- HCOOH* dissociation to CHOH* + O* on CO/Ru(0001) with 5.9 CO species/nm², 1.02 nm² surface supercell: harmonic transition-state theory on r2SCAN+rVV10//rev-vdW-DF2 (remark: the same calculation in rev-vdW-DF2 missed its lab check on clean surfaces' barriers) log10 k$_{fwd}$ (s⁻¹) at 200 °C 2.7, log10 k$_{fwd}$ (s⁻¹) at 300 °C 4.4, log10 k$_{fwd}$ (s⁻¹) at 400 °C 5.6
- AlN(10$\bar{1}$0) with each surface Al terminated by one F and each surface N by one H, etch step *NH + HF(g) → F (on 1 Al) + *NH-H (HF splitting its H-F bond), 0.93 nm² supercell: HSE06-D3(BJ)//r2SCAN+rVV10 (remark: the product has a lower form) theoretical E$_{gap}$ (thin slab, incl. surface states, products adsorbed) 6.04 eV
- model native oxide of Cu: Cu$_2$O(100), bridging OH coverage 5.6 per nm², reaction BuPO3H2 → O2P(OH)Bu* + H* (by O-H scission; BuPO3H2 = butylphosphonic acid), 10 Pa gas pressure, 1.43 nm² cell: transition-state theory on optB88-vdW//r2SCAN+rVV10 (remark: r2SCAN+rVV10 missed its lab check on sticking probabilities; a lower path may exist; the product can fall back, so it assumes a further step that takes 1 s; with estimated vibrations) log10 of the net rate per site in s⁻¹ at 150 °C, for this reaction in the absence of competing ones 0.4, log10 of the net rate per site in s⁻¹ at 250 °C, for this reaction in the absence of competing ones -1.5, log10 of the net rate per site in s⁻¹ at 350 °C, for this reaction in the absence of competing ones -4.0, log10 of the net rate per site in s⁻¹ at 450 °C, for this reaction in the absence of competing ones -5.7
- H interstitial near the amorphous HfO$_2$/amorphous SiO$_2$ interface, amorphous SiO$_2$ layer, 0.8 Å away from interface 1, bonded to 1 oxygen when the charge is +1 and to 1 hafnium when it is -1: HISS (remark: one site in one model; a metastable level in HSE06; includes a wider rearrangement of the stack; the H stays a proton, with its electrons on the stack's own atoms; not converged with the cell's size; the same calculation in HSE06 missed its lab check) Fermi level above the amorphous HfO$_2$ VBM at which charge states 0 and -1 have equal formation energy 2.91 eV